compound, symmetry, system, method, remark, result
amorphous InGaZnO4 of low density (5.53 g/cm³), -, defect-free, r2SCAN with semicore states, "such values missed their lab check, which had only other elements; a learned potential made the glass", "¹¹⁵In NMR quadrupolar coupling C_Q (mean absolute value, averaged over 8 melt-quench models) 224 MHz; lower end of the range of mean ¹¹⁵In C_Q magnitudes across 8 quenched samples 205 MHz; mean absolute ¹¹⁵In quadrupolar coupling constant C_Q (maximum of 8 quenched samples) 248 MHz; scatter (1σ) of the mean size of the quadrupole coupling C_Q of ¹¹⁵In (over 8 quenched samples) 14 MHz"
Al, Fm-3m, "in shear on (001) along [100], other stresses relaxed", RPBE, past the first instability in r2SCAN, true shear stress τ at γ = 17.5% 4.11 GPa; true shear stress τ at γ = 21% 3.98 GPa
OsAl, Pm-3m, Os-Al divacancy, r2SCAN + transition-state theory with r2SCAN vibrations, "this method missed its lab check on diffusion in compounds; its lowest form is 2 × Os vacancy plus Os on Al's site; a lower path may exist; uses lower magnetic states in which it wasn't relaxed; an unusually large prefactor, for which the harmonic approximation is untested", "lg D of the migrating defect, D in cm² s⁻¹, 300 °C -27.1"
Si-for-Se substitution in a freestanding 1T-phase PtSe2 monolayer, -, -, r2SCAN+rVV10, -, equilibrium charge state at midgap 0.00 e
fluorine substituting for oxygen in amorphous indium gallium zinc oxide (In:Ga:Zn = 1:3:6), -, "Fermi level at the conduction-band minimum, relative to ½F2 and ½O2", HISS, a learned potential made the glass; not checked against measurements, "standard deviation of the formation energy over sites, charge state +1 0.28 eV"
"clean Si(001)-2×1, calculated in a cell of four dimers", -, "reaction Si2H6(g) → SiH3* + SiH3* (dissociative adsorption; the two halves go to facing atoms of two dimer rows) at whichever two nearby dimer atoms give the lowest path (bare Si and bare Si), 1.18 nm² cell", transition-state theory on HSE06-D3(BJ)//r2SCAN+rVV10, "r2SCAN+rVV10 missed its lab check on barriers; a spin crossing wasn't calculated; a state with two lone dangling bonds may have a lower, spin-polarized form", "base-10 logarithm of the per-site rate (s⁻¹, per free site) of barrier crossing from the gas at 1 Torr and 400 °C 4.2; base-10 logarithm of the per-site rate (s⁻¹, per free site) of barrier crossing from the gas at 1 Torr and 600 °C 3.8; base-10 logarithm of the per-site rate (s⁻¹, per free site) of barrier crossing from the gas at 1 Torr and 800 °C 3.5; base-10 logarithm of the per-site rate (s⁻¹, per free site) of barrier crossing from the gas at 1 Torr and 1000 °C 3.4; log10 k (s⁻¹) for barrier crossing from the adsorbed state, 400 °C 9.2; log10 k (s⁻¹) for barrier crossing from the adsorbed state, 600 °C 9.9"
the aqueous equilibrium [Sn(H2O)5]²⁺ + H2PO4⁻ ⇌ [Sn(H2PO4)(H2O)4]⁺ + H2O, -, "ligand, in any protonation state: phosphate", LC-ωPBE-D3(BJ)/SMD//B3LYP-D4 with no outer waters, the same calculation in ωB97M-V/SMD missed its lab check; the method's mean absolute error on like measurements is 8.8 log units, log10 of the complex formation constant at 25 °C 8.4
"amorphous Si3N4, surface groups: 4.3 NH2/nm² + 4.3 NH/nm²", -, "trimethoxy(phenyl)silane adsorbed, 1.16 nm² surface unit cell", r2SCAN+rVV10, one patch of a glass that a learned potential made; the reference surface relaxed to a lower form; the slab has a lower form, "adsorption-induced dipole moment per cell, positive if its positive end points away from the surface 0.14 e Å; zero-point energy correction to the adsorption energy 0.03 eV; adsorption entropy ΔS_ads at 250 °C and 1 bar, harmonic approximation -201 J/(mol K)"